| crystal | symmetry | system | method | result |
|---|---|---|---|---|
| Fe2VSi | Fm-3m | (110) surface | DFT (r2SCAN) | workfunction 4.63 eV |
| AgBiTeSe | Pnma | - | hybrid DFT (HSE06) | computed min. direct gap 1.39 eV |